Compound & Symmetry & Case & Method & Remark & Formation energy [eV] \\
\hline
Ba3Ca3As2P4 & P-62m & neutral O interstitial, 36-atom cell, from the pure elements & SOGGA & doubtful: it includes the strain energy of another functional's geometry & -3.51 \\
C$_{8}$NbSi$_{7}$ & P$\bar{4}$m2 & neutral Va$_{Si}$ (site 3 of 3), 64-site supercell, all Δμ = 0 relative to the elemental phases & optB88-vdW & doubtful: it includes the strain energy of another functional's geometry & 4.52 \\
Ba$_{2}$LaSe$_{4}$Y & P2/m & neutral Y$_{Ba}$ (site 2 of 2), 32-site supercell, all Δμ = 0 relative to the elemental phases & r2SCAN meta-GGA & - & 1.07 \\
Mo$_{2}$NbW & P4/mmm & neutral Mo$_{W}$, 32-site supercell, all Δμ = 0 relative to the elemental phases & r²SCAN+SOC & doubtful: it includes the strain energy of another functional's geometry & 0.04 \\
AlGaSeTe & P3m1 & neutral Va$_{Al}$ (site 3 of 4), 48-site supercell, all Δμ = 0 relative to the elemental phases & PET-OMat-S+D3(BJ) (machine-learned potential) & - & 1.85 \\
InNi$_{3}$Sn$_{2}$ & P6/mmm & neutral Va$_{Sn}$, 36-site supercell, all Δμ = 0 relative to the elemental phases & DFT (PBEsol) & - & 2.31 \\
Cd$_{3}$S$_{2}$Se$_{4}$Zn$_{3}$ & Pm & neutral Va$_{Zn}$ (site 2 of 3), 24-site supercell, all Δμ = 0 relative to the elemental phases & optB88-vdW & doubtful: it includes the strain energy of another functional's geometry & 3.04 \\
C$_{2}$HfNTi$_{2}$ & P3m1 & neutral Va$_{C}$ (next to 6 Ti), 54-site supercell, all Δμ = 0 relative to the elemental phases & r²SCAN+rVV10+SOC & doubtful: it includes the strain energy of another functional's geometry & 1.45 \\